DFT results

Formula  Symmetry  Case  Theory  Surface energy [J/m^2]
Sr3Al2Ge2  Immm  (001) slab, terminated by Sr over Ge  r2SCAN meta-GGA  0.44
Mg8IrAu2  C2/m  (20-1) slab, terminated by Mg over Au  r2SCAN meta-GGA  0.86